Computed values

At the PBEsol level, MgZnO2 in No. 46 (+2.25% uniaxial strain along [010]) shows an average electron effective mass of 0.25 m0.
At the PBE level, BaCu2SnSe4 in Ama2 (-2% biaxial strain in the (001) plane) shows an average electron effective mass of 0.12 m0.
At the PBEsol level, ScGaO3 in No. 15 shows an average electron effective mass of 0.45 m0.
At the PBE level, SrHgAsBr in No. 25 shows an average electron effective mass of 0.29 m0.
At the LDA level, Li2S in No. 225 (on the lattice of Li2Se) shows an average electron effective mass of 0.43 m0.
At the PBEsol+D3(BJ) level, InGa2P3 in No. 156 shows an average electron effective mass of 0.10 m0.
According to PBE, Ba3ZrHf2O9 in No. 123 has an average electron effective mass of 0.50 m0.
According to PBEsol+D3(BJ), alpha-NaH2N in Fddd (+1.5% uniaxial strain along [001]) has an average electron effective mass of 0.40 m0.
At the PBEsol level, NaZnHBr2 in Pmmm (at 15 GPa) shows an average electron effective mass of 0.63 m0.
According to PBE, Ca2NF in P-3m1 has an average electron effective mass of 0.36 m0.
According to PBE, Ge3Si3N8 in No. 5 (+1.2% biaxial strain in the (010) plane) has an average electron effective mass of 0.33 m0.
According to PBEsol, GaAlN2 in No. 6 (-1.2% biaxial strain in the (010) plane) has an average electron effective mass of 0.25 m0.
At the r²SCAN level, CuCNTe in No. 160 shows an average electron effective mass of 0.65 m0.
At the revPBE level, AlNbO4 in No. 88 shows an average electron effective mass of 1.87 m0.
At the r2SCAN+rVV10 level, Ga2TeSe in No. 187 (P-6m2 order with 5% unlike pairs) (remark: doubtful) shows an average electron effective mass of 0.30 m0.
At the LDA level, Cd3Zn3S5Se in No. 156 shows an average electron effective mass of 0.12 m0.
According to LDA, Ag2AlGaS4 in No. 82 has an average electron effective mass of 0.17 m0.
According to LDA, In5AlP6 in No. 6 has an average electron effective mass of 0.05 m0.
At the r²SCAN level, SnSiGe2 in No. 122 (remark: doubtful) shows an average electron effective mass of 0.26 m0.
According to r²SCAN, alpha-PbO2-type SnO2 has an average electron effective mass of 0.21 m0. Experiment gives SnO2 (P42/mnm) an electron mass of 0.3 m_e (density-of-states).
According to LDA, TlPbI3 in No. 63 (+1.5% shear strain between [001] and [100]) has an average electron effective mass of 0.35 m0.
At the r2SCAN+rVV10 level, In2Ga2SeTe3 in No. 42 (-1.5% biaxial strain in the (100) plane) (remark: doubtful: the gap is so narrow that the bands may be inverted) shows an average electron effective mass of 0.19 m0.
According to PBEsol, HgZnS2 in Cm has an average electron effective mass of 0.07 m0.
According to PBE, pyrochlore Y2Ge2O7 in No. 227 has an average electron effective mass of 0.32 m0.